## trigonal ReMoS2Se2 in #156
r2SCAN+rVV10 results
remark: doubtful: it includes the strain energy of another functional's geometry
enthalpy of formation: -0.57 eV/atom

## trigonal ordered Ba0.5Ca0.5Sb2O6 in #162, biaxially strained by +1.6% in the (0001) plane
DFT-PBEsol results
strain energy: 6.128 meV per atom
avg. in-plane stress (+ = tension): 4.303 GPa

## spinel CoNi2S4 in Fd-3m, -2.4% biaxial strain in the (001) plane
DFT-PBE results
electronic DOS in a window of about ±0.4 eV centered on the Fermi energy: 0.501 states/eV per atom

## orthorhombic Al3Co3TaTi in #25, under 3 GPa pressure
DFT-PBEsol results
lattice constant a: 3.599 angstrom
length of lattice vector b: 3.779 angstrom
c lattice constant: 7.663 angstrom
ρ: 7.753 g/cc
avg. NN distance r_NN: 2.545 angstrom
distance from tantalum to the closest atom in its first coordination shell: 2.619 angstrom

## tetragonal AlGa2P3 in #119, biaxially strained by +1.5% in the (001) plane
MACE-MPA-0 (machine-learned potential) results
strain energy: 3.377 meV per atom
avg. in-plane stress (+ = tension): 1.720 GPa

## Ca2SbH in P-6m2, at 6 GPa
HSE06@PBE results
theoretical bandgap: 2.10 eV

## InScSe2Te, 2D slab
HSE06+D3(BJ) results
theoretical minimum direct energy gap: 1.669 eV

## NbRe2 in I4/mmm
revTPSS results
electronic DOS in a window of about ±0.2 eV centered on the Fermi energy: 0.809 states/eV per atom